Computed values

surface reaction SiH4* + Cl* → SiH3* + HCl* on the Si-terminated NbSi2(10-12) surface; r2SCAN+rVV10//rev-vdW-DF2 (remark: not checked against measurements); reaction energy with each species adsorbed separately 1.25 eV
elementary step HCOOH* + * → HCOO* + H* on Ru(10-15); rev-vdW-DF2 (remark: not checked against measurements); reaction energy with each species adsorbed separately -1.26 eV
chlorine transfer from TiNCl* to the N/Ti-terminated TiN(100) surface to give TiN* and Cl*; rev-vdW-DF2 (remark: this method puts whole depositions too far uphill); reaction energy with each species adsorbed separately 1.05 eV
the reaction CH3O* → HCHO* + H* on Ni-terminated δ-Ni2Si(100) (axes b < a < c); optB88-vdW//rev-vdW-DF2 (remark: not checked against measurements); reaction energy with each species adsorbed separately 0.72 eV
elementary step NH2N* + * → NHN* + H* on Mo(110); RPBE//rev-vdW-DF2 (remark: not checked against measurements); reaction energy with each species adsorbed separately -0.52 eV
amorphous HfO2 with 6.7 OH per nm², reaction O-H* + O-Hf(NEtMe)3* → (O)2Hf(NEtMe)2* + HNEtMe (later ligand exchange; following O-H* + Hf(NEtMe)4 → O-Hf(NEtMe)3* + HNEtMe; the grafted Hf is bonded to two O and one OH of the surface), 1.19 nm² cell; RPBE//r2SCAN+rVV10 (remark: not checked against measurements; one patch of a glass that a learned potential made); ΔE_rxn (separated products, best site found) -1.07 eV; ΔE_r to the adsorbed product state, prior to desorption -0.46 eV
WCl6* + Si* → WCl5* + SiCl* on W(110); optB88-vdW//rev-vdW-DF2 (remark: this method puts whole depositions too far uphill); reaction energy with each species adsorbed separately -3.08 eV
a-SiO2 slab with 4.1 surface OH per nm², reaction [C2H3O2]* + Ru(EtCp)(dmpd) → dmpd* + [C2H3O2]Ru(EtCp) (Ru(EtCp)(dmpd) = (2,4-dimethylpentadienyl)(ethylcyclopentadienyl)ruthenium) at a full inhibitor layer of acetic acid (bound by AcOH + OH* → C2H3O2* + H2O; 3.4 per nm²), less one molecule per cell,, 1.45 nm² periodic slab model; ωB97M-V//r2SCAN+rVV10 (remark: not checked against measurements; one patch of a glass that a learned potential made; the slab has a lower form); reaction energy from the separated reactants to the separated products 1.91 eV